Simulation summary

Compound	Space group	System	Method	Substitution energy [eV]
Ga5P4As	I-4	arsenic-site antimony, 1/4 substitution	PBE	0.7